According to r2SCAN+rVV10, SF4 adsorbate on the (101) surface of α-cristobalite SiO2 with a single silanol coverage of 4.9 per nm² (coverage 0.61 per nm², intact) has an E_def(surface) of 0.20 eV, an E(adsorbate in adsorbed geometry) − E(relaxed free adsorbate) of 0.15 eV, an E_int between the deformed adsorbate and surface of -0.90 eV, an E_ads,nl (nonlocal dispersion part of the adsorption energy) of -0.19 eV, a ΔZPE of adsorption of 0.02 eV and a highest harmonic ν̃ of the adsorbate of 867 1/cm.